Simulation summary

gas-phase dissociation AlMe2(OMe) → AlMe(OMe) + CH3 by B2GP-PLYP-D3(BJ)//ωB97X-D3(BJ) (remark: not checked against measurements) → bond dissociation energy at 0 K 3.43 eV
the gas-phase dissociation SF5Br → SF5 + Br by B2GP-PLYP-D3(BJ)//ωB97X-D3(BJ) (remark: not checked against measurements) → bond dissociation energy at 0 K 1.77 eV
the gas-phase dissociation TiCp(NH2)3 → TiCp(NH2)2 + NH2 by r²SCAN-D4//ωB97X-D3(BJ) (remark: not checked against measurements) → bond dissociation energy at 0 K 3.24 eV
dissociation of TeOF into TeF and O in the gas phase by PBE0-D3(BJ)//ωB97X-D3(BJ) (remark: not checked against measurements) → bond dissociation energy at 0 K 3.85 eV